Simulation summary

Within DFT (PBEsol), a two-dimensional structure of ordered HfS₁.₂₅Te₀.₅Se₀.₂₅ (remark: doubtful) is found to have a work function Φ of 5.06 eV.

Within r2SCAN meta-GGA, a two-dimensional structure of GaSbSeTe₂ (remark: doubtful) is found to have a work function Φ of 5.45 eV.